HSE run on a Si vacancy near the interface of nitrided SiO2 on the polar faces of 4H-SiC, 3.8 Å into the 4H-SiC from interface 2, the C face, (000-1), of 4H-SiC against nitrided SiO2, at a site bonded to 4 C (remark: one site in one model; this method missed its lab check) finished: isotropic C-13 HFC of the atom with the most spin, q = -2 = 65.0 MHz